Compound & Space group & Case & Theory & Remark & ΔE$_{f}$ [eV] \\
\hline
smithsonite (ZnCO3) & R-3c & neutral C vacancy, 40-atom cell, from the pure elements & DFT-r2SCAN & doubtful & 10.0 \\